Simulation summary

Formula	System	Theory	Remark	Result
the reaction Mo(CH2CHCH2)Cp(CO)2* → Mo(CH2CHCH2)(CO)2* + (Cp)* on Mo(321) precovered with 10.8 H per nm²	1.67 nm² cell	harmonic transition-state theory on r²SCAN+rVV10//rev-vdW-DF2	the same calculation in rev-vdW-DF2 missed its lab check on clean surfaces' barriers; the barrier may be too high, as the path starts above the reactants' lowest state; may be too fast, as any rise to the separated fragments isn't counted	log₁₀ of the reaction probability per gas-surface collision at 300 °C, without blocking by the layer 0.0
the reaction HCOOH* → HCOO* + H* on Ru(10-15) precovered with 2.4 Me-amd per nm²	1.69 nm² cell, Me-amd: N,N'-dimethylacetamidinate	RPBE//rev-vdW-DF2	the reactant is unbound in this method, so this means little	energy barrier for the surface reaction from the adsorbed initial state 0.29 eV